Computed values

Task: estimate the r2SCAN result for an O atom (bonded to 1 In and 3 Zn; 3.57 Å from the defect) at interstitial H (charge -1; as a hydroxyl; nearest metals Ga at 2.4 Å, Ga at 2.4 Å, Zn at 2.6 Å, Zn at 3.1 Å and Zn at 3.1 Å) in amorphous InGaZnO4 (a-InGaZnO4) (remark: not checked against measurements; a learned potential made the glass; metals trap two of the electrons, and in HSE06 such forms are almost never as stable as charge +1; includes a lasting rearrangement of the glass; without the cell's charged background, about 0.2 eV higher per unit of positive charge; with the core hole its sign may differ).
Answer: initial-state O 1s core-level binding energy shift relative to the O average in the defect-free film 0.19 eV and defect-induced initial-state shift in the O 1s binding energy of the same atom 0.08 eV